I-4 Zr3Te(110) on Pnma PrScO3(100)
functional: r2SCAN+rVV10
shortest film–substrate distance: 2.06 angstrom
dipole potential step across the interface: 0.867 eV

Im-3m Nb(111) on Fm-3m ZrO2(111), fit 2
functional: r2SCAN+rVV10
shortest film–substrate distance: 2.04 angstrom
dipole potential step across the interface: 0.0627 eV